First-principles data

crystal & case & functional & remark & result \\
\hline
amorphous SiO2 with 4.1 OH per nm² & reaction C10H23OSi* + H* → C10H24OSi at a full inhibitor layer of (dimethylamino)dimethyl(octyl)silane (bound by SiMe2(nOct)(NMe2) + H* → SiC10H23* + C2H7N; 2.8 per nm²), 1.45 nm² cell & transition-state theory on rev-vdW-DF2//r²SCAN+rVV10 & r2SCAN+rVV10 missed its lab check on layers' densities and losses; one patch of a glass that a learned potential made; the slab has a lower form; with estimated vibrations & Arrhenius activation energy of desorption of the gaseous product (250 °C) 1.04 eV; log10 of the rate constant of desorption of the gaseous product in s⁻¹ (250 °C) 9.4 \\
aminated monoclinic HfO₂(001) surface with 3.8 NH₂ and 3.8 OH groups per nm² (all in bridging sites) & reaction N-H* + MoO2Cl2 → N-MoO2Cl* + HCl at a full inhibitor layer of aniline (bound by aniline + NH2* → C6H6N* + NH3; 3.8 per nm²), less one molecule per cell,, 1.06 nm² supercell, gas pressure 10 Pa & transition-state theory on rev-vdW-DF2//r²SCAN+rVV10 & not checked against measurements; the slab has a lower form; with estimated vibrations & Arrhenius activation energy of desorption of the gaseous product (400 °C) 0.48 eV; log10 of the rate constant of desorption of the gaseous product in s⁻¹ (400 °C) 11.9 \\
a-Si₃N₄ with an areal density of 4.3 per nm² for NH₂ and 4.3 per nm² for NH & reaction NH2* + ethanedithiol → C2H5S2* + NH3 (ethanedithiol = 1,2-ethanedithiol), 1.16 nm² supercell, gas pressure 10 Pa & transition-state theory on HSE06-D3(BJ)//r²SCAN+rVV10 & not checked against measurements; its edge-sharing tetrahedra may be unusually reactive; one patch of a glass that a learned potential made; the slab has a lower form & Arrhenius activation energy of desorption of the gaseous product (250 °C) 0.42 eV; log10 of the rate constant of desorption of the gaseous product in s⁻¹ (250 °C) 10.7 \\
Si(100)-(2×1), with one H on each dimer atom & reaction Si-H* + Hf(OiPr)4 → Si-OiPr* + HfH(OiPr)3 (Hf(OiPr)4 = tetraisopropoxohafnium), 2.36 nm² cell, gas at 10 Pa & transition-state theory on optB88-vdW//r²SCAN+rVV10 & not checked against measurements & Arrhenius activation energy of desorption of the gaseous product (250 °C) 1.15 eV; log10 of the rate constant of desorption of the gaseous product in s⁻¹ (250 °C) 8.6 \\